crystal, space group, case, functional, remark, result
nickel monoaluminide, "Pm-3m, #221", Ar substitutional on Al, RPBE + defect scattering theory, not checked against measurements, residual resistivity per atomic percent in the dilute limit 11.5 μΩ cm per at.%
peroxide O-O bond arising from self-trapping of holes (net charge +2) in low-density InGaZnO4 glass (ρ = 4.75 g·cm⁻³), -, "on atoms within a few Å of an O site at the top of the valence band, originally bonded to Zn at 2.00 Å, Zn at 2.07 Å, Zn at 2.18 Å, In at 2.20 Å", HISS, "a learned potential made the glass; not checked against measurements, and a related check on crystals missed; a single hole may be bound too weakly; one site in one model", correlation energy U including structural relaxation -0.04 eV